## TiPtGe [R3m, No. 160], neutral Ti vacancy, under -0.5% of biaxial strain in the (111) plane, 24-atom cell
DFT (PBEsol) results
mean outward shift of the defect site's first shell of neighbours: -0.001 Å
largest shift of a host atom: 0.041 Å

## Li2Mg3As2Se [P4/mmm]
DFT (PBE) results
density of states within about 0.4 eV of the Fermi level: 0.195 states/eV per atom

## PbO-type FeTe
PBE+D2 results
theoretical band gap: 0.00 eV

## CuAg3Br4 [P-43m]
PET-MAD-S 1.6 (machine-learned potential) results
transverse speed of sound in a polycrystal: 0.814 km/s
elastic Debye temperature: 90.76 K

## LuSc2F9 [Cmmm], neutral Lu interstitial, 24-atom cell
DFT (PBE) results
theoretical widest gap near the Fermi level: 4.313 eV
theoretical gap between filled and empty levels: 0.473 eV

## SnBiSbTe4 [C2/m], sheet, 1 layer
DFT (PBE) results
ionization potential: 5.00 eV

## (0001) Ti₃Se₄ surface [P6₃/m, No. 176], 7.1 Å film
DFT (PBE) results
mean distance to the nearest neighbour: 2.477 Å
distance between the film's outermost nuclei: 6.246 Å
shortest distance between two atoms: 2.440 Å

## NbMoS₂Se₂ [P6̄m2, No. 187], neutral antisite S on the Se sublattice, 24-atom cell, from the pure elements
PET-OMAD-S (machine-learned potential) results
remark: doubtful: it includes the strain energy of another functional's geometry
formation energy: -0.33 eV

## Si3CGe2 [P3m1], Sb substituting for Ge (site 1 of 2), 1 in 8
DFT (PBE) results
density of states within about 0.4 eV of the Fermi level: 0.173 states/eV per atom

## MgCdSn₂O₆ [Cm, No. 8]
DFT (PBE) results
remark: doubtful
static dielectric constant: 11.5

## TaNbSe₈ [P422, No. 89]
DFT (r2SCAN) results
remark: doubtful: it includes the strain energy of another functional's geometry
formation energy: -0.57 eV per atom

## Ge₆Si [C2/m, No. 12], neutral Ge vacancy (site 5 of 6), 56-atom cell, Ge-rich
MACE-MPA-0 (machine-learned potential) results
formation energy: 2.00 eV